HSE06 ΔSCF on r2SCAN+rVV10 geometries run on α-Al₂O₃ (0001) (hydroxylated, bridging OH: 15.3 nm⁻²), Cl atom (in Cl3Zr; bonded to Zr; accepting an H bond from O; Cl-Zr 2.46 Å) of the adsorbed product of the step O-H* + ZrCl4 → O-ZrCl3* + HCl, coverage 0.73 × 10¹⁴ cm⁻² (remark: not checked against measurements; the product may have lower forms) finished: Cl 2p3/2 XPS chemical shift referenced to the Cl atom bonded to Zr in the free ZrCl₄ molecule = -3.64 eV
r2SCAN ΔSCF run on amorphous phase of In-Ga-Zn-O with 1:1:2 cation stoichiometry, Ga atom (neighbours O at 1.83, 1.91, 1.99, 2.03 and 2.20 Å; nearest metal Zn at 2.98 Å; 2.49 Å from the defect) at an O vacancy (charge +2; the missing O was bonded to 1 In, 1 Ga and 2 Zn; nearest metals Zn at 1.7 Å, In at 2.3 Å, Ga at 2.5 Å, Zn at 3.1 Å and Zn at 3.3 Å) (remark: not checked against measurements; a learned potential made the glass; includes a lasting rearrangement of the glass; without the cell's charged background, about 0.2 eV higher per unit of positive charge) finished: Ga 2p core-level binding energy shift relative to the Ga average in the defect-free film = 0.33 eV
hybrid DFT (HSE06) run on O vacancy decorated with 2 F atoms near the amorphous SiO₂/amorphous InGaZnO₄ interface, a-InGaZnO₄ side of interface 2, d = 0.7 Å (remark: one site in one model; a lower structure may be missing; not checked against measurements) finished: binding energy (positive if bound) relative to 2 separate atoms of interstitial F 3.8 Å into the amorphous SiO₂, Fermi level at mid-gap of amorphous InGaZnO₄ = 3.68 eV, energy gained by binding 2 separate interstitial F atoms from 3.8 Å into a-SiO₂ (positive if bound), EF at the bottom of the a-InGaZnO₄ conduction band = 3.68 eV
harmonic transition-state theory on rev-vdW-DF2 run on the reaction AlH2(EtCp)* → AlH(EtCp)* + H* on Al-terminated RuAl(100) (remark: this method missed its lab check on barriers) finished: 200 °C forward rate constant, log10(k/s⁻¹) = 3.4, 300 °C forward rate constant, log10(k/s⁻¹) = 5.2, 400 °C forward rate constant, log10(k/s⁻¹) = 6.4, 300 °C reverse rate constant per site at unit coverages, log10(k/s⁻¹) = 11.2, log10 of the reactive sticking coefficient at 300 °C = 0.0
r2SCAN+rVV10 run on acetic acid adsorbed on 4H-SiC(0001), with one OH on each top Si atom, molecular adsorbate, areal density 1.02 nm⁻² (remark: an idealized termination) finished: shortest H-bond length, O-H···O, measured from the adsorbate's H to the acceptor O = 1.65 Å, largest adsorption-induced change in O-H bond length = 0.029 Å, largest adsorption-induced change in C-O bond length = -0.028 Å, largest adsorption-induced change in C-H bond length = -0.002 Å
optB88-vdW//r2SCAN+rVV10 run on clean ruthenium (0001) surface, reaction HfCp(NMe2)3 → Hf(C5H5)(NMe2)2* + NMe2* (HfCp(NMe2)3 = (cyclopentadienyl)tris(dimethylamido)hafnium) at a full inhibitor layer of 1-hexyne (bound by BuCCH → C6H9* + ½ H2; 6.3 per nm²), less one molecule per cell,, 1.57 nm² supercell (remark: not checked against measurements; a structure isn't fully relaxed; a surface atom is drawn up, over an unknown barrier; from a constrained structure, not a true saddle) finished: TS energy relative to separated reactants = 6.06 eV, ETS − EIS, with the adsorbed state as initial state (IS) = 6.84 eV, shift of the transition-state energy by the inhibitor, inhibited less uninhibited surface, each at its best site = 7.77 eV
harmonic transition-state theory on rev-vdW-DF2 run on loss of one CH₃CH(CH₂)CH₃ ligand from Al(CH₃CH(CH₂)CH₃)2I* to form Al(CH₃CH(CH₂)CH₃)I* and CH₃CH(CH₂)CH₃* on aluminum-terminated Al₃Ti(110) (remark: this method missed its lab check on barriers; no saddle, as the path falls straight to the products) finished: 200 °C forward rate constant, log10(k/s⁻¹) = 13.0, 300 °C forward rate constant, log10(k/s⁻¹) = 13.1, 400 °C forward rate constant, log10(k/s⁻¹) = 13.1, 300 °C reverse rate constant per site at unit coverages, log10(k/s⁻¹) = 9.5, log10 of the reactive sticking coefficient at 300 °C = 0.0
hybrid DFT (HSE06) run on amorphous ZrO2 on amorphous Al2O3, O atom (bonded to 3 Al at 1.77 to 1.85 Å; 2.4 Å from the defect's centre; 3.7 Å into the amorphous Al2O3 from the interface) at an O vacancy (charge 0; 3.1 Å into the amorphous Al2O3 from the interface) in a stack (remark: one small model of the interface; includes a wider rearrangement of the stack) finished: IAO partial charge on O in the ground state = -0.89 e
r2SCAN+rVV10 run on HCl adsorbed on the clean m-ZrO₂(001) surface, coverage 0.93 per nm², reacted: split into Cl (on Zr) and H (on O), 1 Cl-H bond opened (remark: the surface is metastable, as it has a lower form) finished: shortest interfacial Cl-Zr bond, adsorbate Cl to substrate Zr = 2.45 Å, shortest interfacial H-O bond, adsorbate H to substrate O = 0.96 Å, closest H···Cl hydrogen-bonding contact, surface O-H as donor = 2.41 Å
DFT (r2SCAN) run on GaN (P6₃mc), Ge_Ga at an (a+c)-type threading mixed dislocation, 1/3⟨11-23⟩(11̄00) slip system, dislocation line along [0001], lowest-energy core configuration found, 1 defect per 10.4 Å of dislocation length finished: dNN(Ge) at the dislocation core, q = +1 = 1.82 Å, Löwdin Q(Ge), core site, charge state +1 = 1.26 e, distance of the lowest-energy site from the dislocation core centre, charge state +1 = 2.2 Å, excess Voronoi volume of its most stable site in the clean dislocation core, for charge state +1 = 1.9 %
scalar-relativistic r2SCAN run on isolated Ar⁰–Sb⁰ atom pair, lowest electronic state found, unrestricted calculation finished: ⟨S²⟩ at 2 Å = 0.76, ⟨S²⟩ at 2.2 Å = 0.76, ⟨S²⟩ at 2.4 Å = 0.76, ⟨S²⟩ at 2.6 Å = 3.75, ⟨S²⟩ at 2.8 Å = 3.75, ⟨S²⟩ at 3 Å = 3.75
DFT (r2SCAN) run on Σ3 (111) symmetric tilt grain boundary about the [11̄0] axis in CsCl-type NiAl, with Cl substituting for Ni, segregant areal density 3.52 nm^-2 (remark: the solute changed the boundary's structure) finished: nearest-neighbour Cl–Ni spacing (minimum) = 2.19 Å, nearest-neighbour Cl–Al spacing (minimum) = 2.40 Å, Bader charge on the chlorine solute = -0.91 e, increase in normal expansion over the pure, solute-free grain boundary = 0.60 Å